Calculated properties

When the reaction Ru(chd)(CO)3* → Ru(chd)(CO)2* + CO* on Al-terminated RuAl(100) precovered with 1.9 CH3CH(CH2)CH3 per nm² (1.61 nm² cell, chd: 1,3-cyclohexadiene) is calculated with r²SCAN+rVV10//rev-vdW-DF2 (remark: the same calculation in rev-vdW-DF2 missed its lab check on clean surfaces' barriers; any barrier to entering the layer is left out; DFT didn't follow the whole path), the apparent activation energy relative to the gas-phase reactant is -1.09 eV.
We ran r2SCAN on polar orthorhombic (Pca21) ZrO2 with Y on 3.12% of the cation sites, Gd on 3.12% of the cation sites and compensating vacancies on 1.56% of the O sites (stress-free, one quasi-random Zr30YGdO63 cell) (remark: not checked against measurements; 4f levels left out) and found that its computed electronic band gap (counting any defect levels) is 3.77 eV.
We ran r2SCAN on an ordered substitutional alloy with Se occupying 1/16 of the Ge sites in Ge [Fd-3m] (Ge15Se (F-43m), uncharged cell, pure shear stress on (111) along [11-2], other stresses zero) (remark: past the peak, where the crystal may have given way) and found that its Ge–Ge distance for the most elongated Ge–Ge neighbor pair under 36.8% shear strain is 2.617 Å.
When an O atom (bonded to 2 In and 2 Zn at 2.01 to 2.19 Å) in amorphous In-Ga-Zn oxide (In:Ga:Zn = 10:1:1) (defect-free, quenched sample 5) is calculated with HSE06 on r²SCAN geometries (remark: such values missed their lab check; a learned potential made the glass), the ¹⁷O C_Q is -3.44 MHz.
We ran BEEF-vdW on rev-vdW-DF2 geometries on an ordered monolayer of the phosphonic acid C12H11O3P (R-PO(OH)2 → RPO3H* + ½ H2, R = biphenyl-4-yl) on pristine Rh(111) (areal density 4.6 nm⁻², 2-molecule supercell) (remark: not checked against measurements) and found that its average reaction energy per adsorbate (uncoated surface and gas as reference, negative = favourable) is -1.17 eV and its substrate workfunction (WF) before SAM deposition is 5.36 eV.
When Ga-doped InP (F-43m, 3.1×10²⁰ cm⁻³, 1.56% of In sites substituted) (without spin-orbit coupling, r2SCAN+rVV10 cell size and shape kept as before doping, periodically spaced neutral dopants) is calculated with LAK on r²SCAN geometries (remark: not checked against measurements), the conduction band velocity renormalization v/v_undoped at the nominal Fermi level for one electron per dopant (corrected for Brillouin-zone folding) is 1, the unfolded conduction band (CB) weight at the Fermi level for an electron density equal to the dopant density is 99 %, the gallium admixture in the conduction band at the level reached if each dopant gave one electron is 2.2 % and the projected weight of the undoped conduction band on the atom to be replaced, at the level one electron per dopant would reach is 0.9 %.
When a F-on-O substitution (F_O) in alpha-quartz GeO2 (total magnetic moment 0 μB for q = +1 and 1 μB for q = 0) is calculated with HSE06 (remark: one charge is never the lowest (negative U); from an extrapolated curve; such values missed their lab check), the energy released on relaxing charge state 0 from the equilibrium geometry of charge state +1 to its own is 1.94 eV.
When SiCl4 adsorbed on Si-terminated IrSi(011) (b < a < c) precovered with 19.1 Ir nm⁻² (supercell area of 1.57 nm²) is calculated with rev-vdW-DF2 (remark: the surface itself rearranges), the net atoms-in-molecules (AIM) charge of the adsorbate is 0.07 e, the work-function difference between the surface with and without the adsorbate is -0.58 eV and the highest harmonic wavenumber of the adsorbate is 604 cm^-1.